First-principles data

Mo5Ge3 [P63/mcm, #193]
functional: revTPSS
spin moment at the Mo site: 0.00 μB

β-Mo2N
functional: r2SCAN0
spin moment at the Mo site: 0.00 μB

Mo2S3 [P21/m, #11]
functional: SCAN
spin moment at the Mo site: 0.09 μB

Ir3Ge7-type Mo3Sb7
functional: HSEsol
spin moment at the Mo site: 0.00 μB

red bronze Mo3KO9
functional: HSE06+D3
spin moment at the Mo site: 0.00 μB

MoF5 [C2/m, #12]
functional: B3LYP
remark: it relaxed far from the starting structure
spin moment at the Mo site: 0.48 μB

MoI2 [Cmce, #64]
functional: B3LYP
remark: it relaxed far from the starting structure
spin moment at the Mo site: 0.00 μB

Mo4GaS8 [F-43m, #216]
functional: DFT-HSE06
spin moment at the Mo site: 0.18 μB